{"compound": "NASICON-type NaHf2(AsO4)3", "system": "neutral vacant Na site, at the Na-rich extreme", "method": "DFT (r2SCAN)", "E_f (unrelaxed) [eV]": 6.03}
{"compound": "infinite-layer SrCuO2", "system": "neutral vacant Sr site, at the Sr-rich extreme", "method": "DFT (r2SCAN)", "E_f (unrelaxed) [eV]": 8.87, "total magnetic moment change ΔM [μ_B]": 0.0}